Simulation summary

Crystal & Symmetry & Theory & Density [g/cm³] & Energy above competing phases [meV/atom] & Cohesive energy [eV/atom] & States at Fermi level [per eV per atom] \\
\hline
cubic MnRhZn$_{2}$ & Fm$\bar{3}$m & r²SCAN & 8.80 & -4 & 3.28 & 0.28 \\